| Crystal | Space group | Case | Theory | WF [eV] | observed |
|---|---|---|---|---|---|
| LaMgFe<sub>2</sub>Al<sub>7</sub> | Pbam | (110)-oriented surface, Al termination above MgFeAl | DFT-r2SCAN | 3.7 | - |
| Cu<sub>2</sub>ZnSnSe<sub>3</sub>S | P1 | (1-10)-oriented surface, CuSe termination above ZnSe | DFT-r2SCAN | 5.5 | - |
| Ca<sub>2</sub>Cu<sub>6</sub>P<sub>5</sub> | I4/mmm | (001)-oriented surface, half a layer of P termination above 2 Cu, P and Ca | DFT-r2SCAN | 5.7 | - |
| SrRh<sub>5</sub>As<sub>2</sub> | Immm | (103)-oriented surface, As termination above 2 Rh | DFT-r2SCAN | 4.1 | - |
| ε-TiO | - | (11-20)-oriented surface, 3 Ti termination above O | DFT-r2SCAN | 3.9 | TiO (phase not stated): work function = 4.7 eV (photoemission spectroscopy) |
| Ho<sub>2</sub>CoIn<sub>8</sub> | P4/mmm | (101)-oriented surface, In termination above Ho | DFT-r2SCAN | 3.7 | - |
| V<sub>8</sub>Cr<sub>2</sub>Ir | C2/m | (51-1)-oriented surface, V<sub>8</sub>Cr<sub>2</sub>Ir termination above V<sub>8</sub>Cr<sub>2</sub>Ir | DFT-r2SCAN | 4.8 | - |
| Y<sub>3</sub>GaC | Pm-3m | (100)-oriented surface, Y<sub>2</sub>C termination above YGa | DFT-r2SCAN | 3.3 | - |
| Ta<sub>2</sub>Mo<sub>2</sub>C<sub>3</sub> | C2/m | (001)-oriented surface, Mo termination above C | DFT-r2SCAN | 3.9 | - |
| Pd<sub>3</sub>CuAl<sub>4</sub> | R3 | (01-12)-oriented surface, Al (out of PdAl) termination above Cu | DFT-r2SCAN | 4.5 | - |
| La3InC | Pm-3m | (100) surface, ending in LaIn over La2C | DFT-r2SCAN | 2.9 | - |
| Bi<sub>6</sub>ZrO<sub>12</sub> | R-3 | (10-11)-oriented surface, BiO termination above O | DFT-r2SCAN | 5.1 | - |